formula; symmetry; theory; result
C32H28Cl2CuN4O2; P-1; r2SCAN+rVV10; "site moments (Cu) 0.59 μB; site moments (Cl) 0.09 μB"
NbCo4B2; Cmmm; r²SCAN; "site moments (Nb) 0.06 μB; site moments (B) -0.05 μB"